Simulation summary

Formula  Symmetry  System  Method  Remark  Result
Rh(MeCp)(chd) adsorbed on Rh(211) precovered with 7.3 CO per nm²  -  1.78 nm² cell, chd: 1,3-cyclohexadiene  rev-vdW-DF2  this method missed its lab check on clean surfaces  adsorption energy E$_{ads}$ (negative = bound) -2.39 eV
monoclinic zirconium oxide  -  pair made of the hydrogen interstitial and calcium incorporated on the zirconium sublattice, charge 0, spin 1/2, about C1 symmetry, nucleus: O with 1 H at 1.83 Å, 2 Zr at 2.02 to 2.09 Å and 1 Ca at 2.25 Å, 2.77 Å from the atom with the most spin  PBEsol on HSE06 geometries  this charge is never the stable one  isotropic ¹⁷O HFCC -2.69 MHz; anisotropic part b of the ¹⁷O hyperfine interaction (A∥ = a$_{iso}$ + 2b) -4.11 MHz; C$_Q$(¹⁷O) 1.50 MHz; Voronoi spin population of the atom 0.025 electrons
I adatom on Ru(0001) precovered with 5.9 C$_2$H$_5$ per nm²  -  1.02 nm² of surface per periodic cell  rev-vdW-DF2  -  total net Bader charge summed over the adsorbate atoms -0.20 e; work function change upon adsorption, ΔΦ 0.22 eV; harmonic ν$_{max}$ of the adsorbate 127 cm-1
hydroxylated (001) surface of anatase TiO$_2$ with 4.7 terminal OH groups per nm²  -  I atom (in I2Ti; bonded to Ti; accepting an H bond from O; one of 2 alike) of the adsorbed product of the step O-H* + O-TiI3* → (O)2TiI2* + HI (earlier: TiI4 binds at O-H and loses I as HI), adsorbed at an areal density of 0.78/nm²  r2SCAN ΔSCF on r2SCAN+rVV10 geometries  its lab check passed, but had no case like this; the real surface's full reconstruction is left out; the product may have lower forms  I 3d5/2 BE (vs. E$_{vac}$ of the adsorbate-free surface, one-point calibration to experiment) 625.05 eV
amorphous In-Ga-Zn oxide (In:Ga:Zn = 1:1:2)  -  Zn atom (neighbours O at 1.87, 1.96 and 1.98 Å; nearest metal In at 3.19 Å; 2.28 Å from the defect) at an O vacancy (charge +2; the missing O was bonded to 2 In and 2 Zn; nearest metals Zn at 2.3 Å, In at 2.3 Å, In at 2.4 Å, Zn at 2.9 Å and Zn at 3.2 Å)  r²SCAN  not checked against measurements; a learned potential made the glass; includes a lasting rearrangement of the glass; without the cell's charged background, about 0.2 eV higher per unit of positive charge; with the core hole its sign may differ  initial-state Zn 1s binding energy relative to the average for zinc in the defect-free film 1.25 eV; initial-state Zn 1s core-level binding energy shift relative to the same atom in the defect-free structure 1.42 eV
thermal ALD of HfSi on Si-terminated HfSi(210) (axes b < c < a) from Hf(CH3O)(MeCp)2(CH3), then Si2Cl6, then H2  -  doses: 10 Pa for 2 s then 100 Pa for 10 s then 100 Pa for 10 s, with 5 s purges  a mean-field microkinetic model on RPBE//rev-vdW-DF2 (worse than guessing on published processes)  this model missed its lab check; the model has no sink for the precursor's carbon, so any that stays limits growth; some by-products' volatility is assumed; no growth of HfSi; that may be false, as this functional puts deposition too far uphill  net Hf gain per ALD cycle at a substrate temperature of 100 °C 0.00 atoms/nm²; net Si gain per ALD cycle at a substrate temperature of 100 °C 0.00 atoms/nm²; net Hf gain per ALD cycle at a substrate temperature of 200 °C 0.00 atoms/nm²; net Si gain per ALD cycle at a substrate temperature of 200 °C 0.00 atoms/nm²; net Hf gain per ALD cycle at a substrate temperature of 300 °C 0.00 atoms/nm²; net Si gain per ALD cycle at a substrate temperature of 300 °C 0.00 atoms/nm²
tantalum(IV) carbide (TaC)  Fm$\bar{3}$m  dissolved Sn, element-rich limits at μ$_i$ = μ$_i$(pure element) or where a vacancy formation energy reaches zero, other compounds neglected  r²SCAN  not checked against measurements  equilibrium activation energy for diffusion by the interstitial mechanism, relative to its most stable site (Ta-rich limit) 12.21 eV; equilibrium activation energy for diffusion by the interstitial mechanism, relative to its most stable site (C-rich limit) 12.84 eV
α-aluminium oxide  -  mercury incorporated on the aluminum sublattice, charge +1, spin 1, about C3 symmetry, nucleus: O with 3 Al at 1.87 to 2.03 Å and 1 Hg at 2.17 Å, 2.17 Å from the atom with the most spin, mean of 3 alike  HSE  -  atomic p spin population ρ$_p$ (PAW sphere) 0.231 electrons
hydroxylated monoclinic HfO2(001), with 7.6 bridging OH per nm²  -  band of the Mo-O stretch of O bonded to Hf and Mo (one mode per cell) at the reacting site after the step O-H* + O-MoO2Cl* → (O)2MoO2* + HCl (earlier: MoO2Cl2 binds at O-H and loses Cl as HCl), 1.1 nm² cell  r2SCAN+rVV10  the product may have lower forms  mean bond length ⟨r⟩ of the stretching bonds 1.789 angstrom; axial component of the bond's Cartesian interatomic force constant 28.6 eV/Å²
substitutional Mn on the Mo site with an adjacent H adatom in freestanding single-layer 2H-MoSe$_2$  -  -  HSE  the same atoms are lower as another defect; such sites, shapes and spins missed their lab check  Bader charge of the Mn atom in charge state 0 1.00 e; H–Se bond length to the nearest neighbor (q = 0) 1.48 angstrom; elevation of the hydrogen atom above the sheet's outer plane of atoms with charge 0 1.20 angstrom; Bader charge of the H atom in charge state 0 -0.07 e; Mn–Se bond length to the nearest neighbor (q = -1) 2.40 angstrom; Bader charge of the Mn atom in charge state -1 1.02 e
transition state of nitrogen in-diffusion at the aluminum-terminated Al$_3$Ta(110) surface  -  1.4 nitrogen atoms nm⁻², on the path linking the energetically preferred shallow (≤ 2.15 Å) and deeper (2.15–5 Å) subsurface positions  rev-vdW-DF2  -  lower frequency of the two N modes orthogonal to the reaction coordinate in a rigid host 387 cm-1; larger of the two nitrogen normal-mode frequencies transverse to the reaction path with the host immobilized 792 cm-1
amorphous carbon hydrogenated to 36 at.% H (model composition C$_{96}$H$_{54}$)  -  reaction C-C + HBr → C-Br + H-C of one molecule with one C-C bond, at one 1.57 Å bond picked as typical, with the attacked C bonded to 1 H and 3 C, and the leaving C to 4 C at angles of 98°, 104° and 121° to the bond, with the molecule beside it, before it reacts  r2SCAN+rVV10  the glass is a bond-switching model  d(C_attacked–C_leaving) 1.56 angstrom; C···Br separation of the attacked centre and the guest molecule's Br 3.14 angstrom; distance of the transferred hydrogen atom from the molecule's bromine atom 1.49 angstrom; distance between the leaving C and the transferred H 5.03 angstrom
adsorbate-free Si(001)-(2 × 1)  -  reaction SiH3Cl(g) → SiH2Cl* + H* (dissociative adsorption) at facing atoms of two dimer rows (bare Si and bare Si), calculated in a cell of 2.36 square nanometers  transition-state theory on r2SCAN+rVV10  this method missed its lab check on barriers  log10 k for the surface reaction of the adsorbed reactant (k in s⁻¹, 800 °C) 10.9; log10 k for the surface reaction of the adsorbed reactant (k in s⁻¹, 1000 °C) 11.0
GaAs  F-43m  Mn on Ga's site at the coherent twin boundary on (111), a rotation twin, charge -1  r2SCAN (VASP)  not checked against measurements; uncertain by about 0.005 eV from the potential step across the fault  dopant segregation energy at the site closest to the fault plane, taken from the side of the polar fault with the lower dopant energy, negative values meaning segregation is favored -0.021 eV
perovskite CaTiO3 with 1 La for Ca and 1 Sc for Ti in 8 formula units  -  one quasi-random cell, stress-free  LDA  not checked against measurements; the perovskite cell's tilts and polarity may come from its cation order  ΔE vs. 0.875 CaTiO$_3$ (perovskite) + 0.125 LaScO$_3$ (perovskite) 30.4 meV per formula unit
amorphous In-Ga-Zn oxide (In:Ga:Zn = 3:1:1)  -  O atom (bonded to 3 In; 2.83 Å from the defect) at an O vacancy with one H 2.7 Å away (charge -1; as H on metal; the missing O was bonded to 2 In and 1 Ga; the metals nearest to the vacant site are In at 1.5 Å, Ga at 1.7 Å, In at 2.9 Å, Zn at 3.2 Å and In at 3.3 Å)  r²SCAN  such values missed their lab check; a learned potential made the glass; metals trap two of the electrons, and in HSE06 such forms are almost never as stable as charge +1; includes a lasting rearrangement of the glass  C_Q(¹⁷O) 3.44 MHz; quadrupole asymmetry parameter η 0.46
potassium- and Nb-codoped perovskite CaTiO$_3$ (4 K for Ca, 4 Nb for Ti, 8 f.u.)  -  one special quasirandom structure, stress-free  r2SCAN+rVV10  not checked against measurements; the perovskite cell's tilts and polarity may come from its cation order  ΔE vs. 0.5 CaTiO$_3$ (perovskite) + 0.5 KNbO$_3$ (perovskite) 177.6 meV per formula unit
•N≡Ga3 dangling bond with an added F, near the interface of Si$_3$N$_4$ on polar-face GaN  -  N-face GaN(000$\bar{1}$)/Si$_3$N$_4$, interface no. 2, 1.1 Å on the GaN side  HSE  one site in one model; the site was built around H, so may be tight; a lower structure may be missing; the passivant doesn't stay bonded at the defect; the defect moves or rebonds away from this site; its depth differs with its charge; not checked against measurements  energy gain on capture of a free F atom (positive if bound) without change of the charge state -1 3.07 eV; binding energy relative to an isolated F atom with the Fermi level at midgap of GaN (positive = bound) 3.07 eV; F removal energy referenced to the free atom at E$_F$ = E$_v$ + E$_g$ of GaN (positive if bound) 4.57 eV
Cu substitution for Rh at the coincidence-lattice interface between RhAl(110) and O-terminated α-quartz SiO$_2$(0001)  -  Γ = 1/1.25 atoms/nm², 10:6 interface supercell, twisted by 0°, SiO$_2$ lattice strained 0.9% and -1.1%  GGA-PBEsol  not checked against measurements; an idealized interface, with no sites tried inside the SiO2; the partner has distorted  lowest segregation energy, referenced to a substitutional site in bulk RhAl (negative values favour segregation) -2.75 eV
Pd_6 on α-cristobalite SiO$_2$(101) with 4.9 F/nm²  -  most stable structure located, not reacted with the substrate  rev-vdW-DF2  the same calculation in r2SCAN+rVV10 missed its lab check  per-atom energy with the bulk metal as zero 1.94 eV; per-atom atomisation energy of the adsorbed cluster into gas-phase atoms, leaving the clean slab 2.08 eV; reaction energy for dissociation into adsorbed fragments of 3 and 3 atoms 3.64 eV
Rh interstitial in a-MgSiO$_3$  -  charge state q = +3, lowest-energy site per supercell, averaged over supercells  r²SCAN  this method missed its lab check; a learned potential made the glass  first-neighbour distance of the Rh atom 1.98 angstrom
gas-phase dissociative electron attachment e⁻ + La(NH2)(OiPr)2 → La(NH2)(OiPr) + OiPr⁻  -  -  PBE0-D3(BJ)//ωB97X-D3(BJ)  not checked against measurements  thermochemical onset at 0 K 2.92 eV
dmap adsorbed on Al-terminated Ni2Al3(10-11)  -  dmap: 1-dimethylamino-2-propoxide  rev-vdW-DF2  -  total net Bader charge summed over the adsorbate atoms -1.06 e; adsorption-induced work function change at a coverage of one adsorbate per 1.21 nm² -1.04 eV; harmonic ν$_{max}$ of the adsorbate 3031 cm-1
H segregated to the coincidence interface between Cu(111) and W(110)  -  one solute per 1.11 nm² of interface, lattice-matched at 10:8 surface cells with a 5.3° twist, mismatch strain of -0.3% and -2.3% taken up by W  RPBE  the same calculation in r2SCAN missed its lab check; an idealized interface, with no sites tried inside the W; the conductor would break within itself first  Rice-Wang strengthening energy per solute atom (positive = strengthening, negative = embrittling), solute remaining on the Cu surface -0.29 eV
reaction NiCp(NO)* → Ni(NO)* + (Cp)* on Ni-terminated δ-Ni2Si(100) (axes b < a < c) precovered with 7.6 H per nm²  -  1.05 nm² of surface per periodic cell  r2SCAN+rVV10//rev-vdW-DF2  the same calculation in rev-vdW-DF2 missed its lab check on clean surfaces' barriers; the barrier may be too high, as the path starts above the reactants' lowest state; the layer rearranges into a higher form than its reference, and a lower one may exist; the clean surface was searched harder than the layer  E$_{TS}$(covered) − E$_{TS}$(clean), both relative to the gas phase 0.88 eV
Ge(111) surface with each topmost Ge atom bonded to one H atom  -  etch step (*Ge)GeF3 → *GeF + GeF2(g) (GeF2 leaving; once the site has reacted with 2 HF), computational cell spanning 1.25 nm² in the surface plane  RPBE//r2SCAN+rVV10  r2SCAN+rVV10 missed its lab check on barriers  E$_a$ 0.72 eV; overall barrier height (greatest energy of any state above any preceding one, desorption steps included) 0.72 eV
amorphous InGaZnO_x (In/Ga/Zn molar ratio 1/1/4)  -  O atom (bonded to 1 In, 2 Ga and 1 Zn; to 1 In, 1 Ga and 1 Zn without the defect; 3.21 Å from the defect) at an O vacancy with one H 4.2 Å away (charge -1; as H on metal; the missing O was bonded to 1 In and 3 Zn; the metals nearest to the vacant site are Ga at 1.5 Å, In at 1.8 Å, Zn at 2.5 Å, Zn at 2.6 Å and Zn at 3.3 Å)  r²SCAN  such values missed their lab check; a learned potential made the glass; metals trap two of the electrons, and in HSE06 such forms are almost never as stable as charge +1  C_Q(¹⁷O) 3.17 MHz; quadrupole asymmetry parameter η 0.46
Zn-site-doped InGaZnO$_4$ (R3m, Zr/(Zr + Zn) = 4 at.%, N_Zr = 4.9×10²⁰ cm⁻³)  -  crystalline, Ga and Zn in distinct layers, ordered neutral dopants, lattice constants fixed at pristine r2SCAN values, SOC neglected  TASK on r2SCAN geometries  not checked against measurements  ratio of doped to pristine band group velocity at the Fermi level, with supercell folding corrected for 1.01; Bloch character of the unfolded band at the Fermi energy 97 %; Zr contribution to the band at the Fermi level 0.2 %; site-projected band weight at the Fermi surface (replaced atom, before doping) 0.3 %
wurtzite aluminium nitride  P6$_3$mc  pair made of magnesium incorporated on the aluminum sublattice and magnesium incorporated on the aluminum sublattice, lowest-energy configuration for each charge state  HSE  not checked against measurements  relaxation volume ΔV$_{rel}$ of the 0 charge state 10.5 Å^3; strain derivative of the formation energy in charge state 0 under tensile biaxial strain in the (001) plane -354 meV/%; minimum ∂E$_{form}$/∂ε over orientations, uniaxial tension along [100] with lateral relaxation, charge state 0 -130 meV/%; dE_f/dε for uniaxial stress ∥ [100] (ε > 0 in tension, q = 0, max. over orientations) -123 meV/%
cubic diamond (carbon)  -  substitutional nickel atom, charge -2, spin 1, about C3v symmetry, nucleus: C with 4 C at 1.53 to 1.55 Å, 3.92 Å from the atom with the most spin, mean of 6 alike  HSE  -  ¹³C hyperfine tensor eigenvalue with the smallest absolute value 10.8 MHz; intermediate-magnitude principal value of the ¹³C hyperfine tensor 10.8 MHz; largest-magnitude principal value of the ¹³C hyperfine tensor 14.3 MHz; core-polarization contribution to the ¹³C isotropic hyperfine coupling constant -0.90 MHz
amorphous In-Ga-Zn oxide (In:Ga:Zn = 3:1:2)  -  13 O atoms (those within 4 Å of the defect) at interstitial H (charge -1; as H on metal; nearest metals Zn at 1.6 Å, Zn at 1.8 Å, Zn at 3.0 Å, Zn at 3.6 Å and Ga at 3.7 Å)  r²SCAN  not checked against measurements; a learned potential made the glass; usually not the lowest form at this charge; includes a lasting rearrangement of the glass; without the cell's charged background, about 0.2 eV higher per unit of positive charge  average O 1s XPS binding-energy shift (initial-state approximation, referenced to the same atoms without the defect) -0.11 eV
hexagonal lanthanum(III) oxide  -  pair made of a vacant oxygen site and strontium incorporated on the lanthanum sublattice, charge 0, spin 1/2, on the O site with 6 La at a mean 2.73 Å, about Cs symmetry, nucleus: La with 6 O at 2.30 to 2.71 Å, 4.12 Å from the atom with the most spin, mean of 2 alike  PBEsol on HSE06 geometries  -  Voronoi spin population of the atom 0.120 electrons